[r2SCAN+rVV10] antipolar Pbca phase of Hf0.5Zr0.5O2 with Be substituted on 6.25% of the cation sites and 3.12% of the O sites vacant for charge compensation, fully relaxed, single Hf15Zr15Be2O62 SQS: Bader charge of Be (average) = 1.76 e, Bader charge of Hf (average) = 2.73 e, Bader charge of Zr (average) = 2.68 e, Bader charge of O (average) = -1.36 e
[r2SCAN+rVV10] tetragonal (P42/nmc) Hf0.5Zr0.5O2 with Be on 3.12% of the cation sites and compensating vacancies on 1.56% of the O sites, clamped to the polar phase's (111) plane at 0% biaxial strain, in its own lowest orientation, one quasi-random Zr16Hf15BeO63 cell (remark: the tetragonal cell is distorted, and is tetragonal only on average): Bader charge of Be (average) = 1.76 e, Bader charge of Hf (average) = 2.73 e, Bader charge of Zr (average) = 2.69 e, Bader charge of O (average) = -1.36 e
[r2SCAN+rVV10] non-polar orthorhombic (Pbcn) Hf0.5Zr0.5O2 with Be on 3.12% of the cation sites and compensating vacancies on 1.56% of the O sites, stress-free, one quasi-random Zr16Hf15BeO63 cell: Bader charge of Be (average) = 1.76 e, Bader charge of Hf (average) = 2.73 e, Bader charge of Zr (average) = 2.70 e, Bader charge of O (average) = -1.36 e